Calculated properties

compound  symmetry  theory  result
NaMn6(P3O10)(P2O7)2  No. 11  r2SCAN+U shifted to the HSE06 gap  RI (long-wavelength limit) 1.66; high-frequency dielectric constant ε_∞ 2.76; n at 589 nm 1.68; static electronic birefringence 0.015; refractive-index anisotropy at 589 nm 0.016; Abbe no. 67
CoNiZn2  No. 65  r2SCAN  total magnetic moment per atom 0.30 μB per atom